Computed values

Compound	System	Method	Remark	Computed Ē(Sn s, gap) − E$_{V}$ [eV]	Computed Sn s in-gap band minimum above the valence-band edge [eV]	Computed energy of the top of the Sn s gap level above E$_{v}$ [eV]	Filled fraction of the Sn s in-gap level [%]	Sn character of the Sn s-like in-gap state [%]
MgZnO2 (Pmc21) with Sn on 12.5% of the Zn sites (2.6×10²¹ cm⁻³)	ordered alloy, periodic array of neutral dopants, at the undoped r2SCAN lattice, no spin-orbit coupling	HSE06 on r2SCAN geometries	not checked against measurements; the host is distorted throughout the cell	1.98	1.86	2.08	100	32